Simulation summary

## P substituting for Al at the coincidence interface of RuAl(110) with Ti(0001), one solute atom per 1.26 nm², matched at 10:18 surface cells, rotated by 5.3°, Ti strained by -2.2% and -4.2%
r²SCAN results
remark: not checked against measurements; an idealized interface, with no sites tried inside the Ti; the conductor would break within itself first
ΔE$_{FS}$ of a substitutional solute, bulk RuAl site to RuAl fracture surface (negative if bound): -0.70 eV